Computed values

At the r2SCAN level, monoclinic CoGe (C2/m, No. 12) (T = 300 K) shows a median mean free path of heat-carrying phonons of 22 nm, a median group velocity vg of the heat carriers of 2.9 km s⁻¹ and a median relaxation time τ of the heat carriers of 6.0 ps.
At the r²SCAN+rVV10 level, monoclinic SrCa4Se5 (C2/m, No. 12) (T = 300 K) shows a median mean free path of heat-carrying phonons of 32 nm, a median group velocity vg of the heat carriers of 2.4 km s⁻¹ and a median relaxation time τ of the heat carriers of 14 ps.
According to r²SCAN+U, brownmillerite Ca2MnFeO5 (T = 600 K) has a median mean free path of heat-carrying phonons of 11 nm, a median group velocity vg of the heat carriers of 3.4 km s⁻¹ and a median relaxation time τ of the heat carriers of 2.6 ps.
According to r2SCAN, Ag2Cr2SbS6 (C2/m) (at 600 K) has a median mean free path of heat-carrying phonons of 11 nm, a median group velocity vg of the heat carriers of 2.7 km s⁻¹ and a median relaxation time τ of the heat carriers of 4.3 ps.
According to r2SCAN, PdSe (P42/m) (at 600 K) has a median mean free path of heat-carrying phonons of 55 nm, a median group velocity vg of the heat carriers of 2.0 km s⁻¹ and a median relaxation time τ of the heat carriers of 23 ps.
According to r2SCAN, monoclinic Zn3SeS2 (Cc, No. 9) (T = 600 K) has a median mean free path of heat-carrying phonons of 92 nm, a median group velocity vg of the heat carriers of 2.6 km s⁻¹ and a median relaxation time τ of the heat carriers of 32 ps.
According to r2SCAN, orthorhombic Ca3Ga2P4 (Pnnm, No. 58) (T = 300 K) has a median mean free path of heat-carrying phonons of 40 nm, a median group velocity vg of the heat carriers of 3.1 km s⁻¹ and a median relaxation time τ of the heat carriers of 9.7 ps.
According to r²SCAN+rVV10, orthorhombic BaSrMnSe3 (Pnma, No. 62) (T = 600 K) has a median mean free path of heat-carrying phonons of 6.6 nm, a median group velocity vg of the heat carriers of 1.9 km s⁻¹ and a median relaxation time τ of the heat carriers of 3.7 ps.
According to r2SCAN, NaTbGeO4 (Pnma) (at 300 K) has a median mean free path of heat-carrying phonons of 32 nm, a median group velocity vg of the heat carriers of 2.6 km s⁻¹ and a median relaxation time τ of the heat carriers of 12 ps.
According to r2SCAN, tetragonal BaMn2AsP (I4mm, No. 107) (T = 600 K) has a median mean free path of heat-carrying phonons of 9.6 nm, a median group velocity vg of the heat carriers of 1.9 km s⁻¹ and a median relaxation time τ of the heat carriers of 5.0 ps.
At the r2SCAN level, tetragonal CuGaSiSe4 (I-4, No. 82) (T = 600 K) shows a median mean free path of heat-carrying phonons of 55 nm, a median group velocity vg of the heat carriers of 2.3 km s⁻¹ and a median relaxation time τ of the heat carriers of 22 ps.
According to r²SCAN+rVV10, orthorhombic NbO2I (Pnma, No. 62) (T = 300 K) has a median mean free path of heat-carrying phonons of 25 nm, a median group velocity vg of the heat carriers of 2.3 km s⁻¹ and a median relaxation time τ of the heat carriers of 15 ps.
According to r2SCAN, orthorhombic Cu2CdSnSe2S2 (Fmm2, No. 42) (T = 300 K) has a median mean free path of heat-carrying phonons of 220 nm, a median group velocity vg of the heat carriers of 2.1 km s⁻¹ and a median relaxation time τ of the heat carriers of 92 ps.
At the r2SCAN level, orthorhombic SrGe2O5 (Cmce, No. 64) (T = 300 K) shows a median mean free path of heat-carrying phonons of 5.6 nm, a median group velocity vg of the heat carriers of 2.7 km s⁻¹ and a median relaxation time τ of the heat carriers of 2.4 ps.
At the r²SCAN+U level, monoclinic Cu2NiO4 (C2/c, No. 15) (T = 300 K) shows a median mean free path of heat-carrying phonons of 46 nm, a median group velocity vg of the heat carriers of 3.7 km s⁻¹ and a median relaxation time τ of the heat carriers of 11 ps.
At the r2SCAN level, α-Ta5Si3 (I4/mcm, No. 140) (T = 600 K) shows a median mean free path of heat-carrying phonons of 41 nm, a median group velocity vg of the heat carriers of 2.9 km s⁻¹ and a median relaxation time τ of the heat carriers of 13 ps.
According to r2SCAN, orthorhombic Ba3ZrF10 (Cmcm, No. 63) (T = 300 K) has a median mean free path of heat-carrying phonons of 2.2 nm, a median group velocity vg of the heat carriers of 2.0 km s⁻¹ and a median relaxation time τ of the heat carriers of 1.6 ps.
According to r2SCAN, CdCN2 (R-3m) (at 300 K) has a median mean free path of heat-carrying phonons of 32 nm, a median group velocity vg of the heat carriers of 3.0 km s⁻¹ and a median relaxation time τ of the heat carriers of 9.8 ps.
According to r²SCAN+rVV10, Au3TaTe4 (P-43m) (at 300 K) has a median mean free path of heat-carrying phonons of 98 nm, a median group velocity vg of the heat carriers of 1.2 km s⁻¹ and a median relaxation time τ of the heat carriers of 71 ps.
At the r²SCAN+rVV10 level, tetragonal Ga2GeTe (I-42d, No. 122) (T = 600 K) shows a median mean free path of heat-carrying phonons of 41 nm, a median group velocity vg of the heat carriers of 2.0 km s⁻¹ and a median relaxation time τ of the heat carriers of 20 ps.
At the r2SCAN level, rhombohedral Sr6CaSn(BO3)6 (R-3, No. 148) (T = 600 K) shows a median mean free path of heat-carrying phonons of 6.7 nm, a median group velocity vg of the heat carriers of 2.8 km s⁻¹ and a median relaxation time τ of the heat carriers of 1.9 ps.
According to r²SCAN+rVV10, monoclinic BiCrSe3 (P2_1/m, No. 11) (T = 300 K) has a median mean free path of heat-carrying phonons of 90 nm, a median group velocity vg of the heat carriers of 1.8 km s⁻¹ and a median relaxation time τ of the heat carriers of 43 ps.
At the r2SCAN level, Sc2P3N7 (P-421m) (at 600 K) shows a median mean free path of heat-carrying phonons of 17 nm, a median group velocity vg of the heat carriers of 5.5 km s⁻¹ and a median relaxation time τ of the heat carriers of 3.7 ps.
According to r2SCAN, jeremejevite Al6(BO3)5F3 (T = 600 K) has a median mean free path of heat-carrying phonons of 23 nm, a median group velocity vg of the heat carriers of 4.4 km s⁻¹ and a median relaxation time τ of the heat carriers of 4.7 ps.